Formula	Space group	System	Method	Calculated smallest direct gap [eV]
silver tin selenide Ag2SnSe3	Cmc21, #36	(010) slab, 3.7-Å-thick slab	DFT-PBEsol	0.719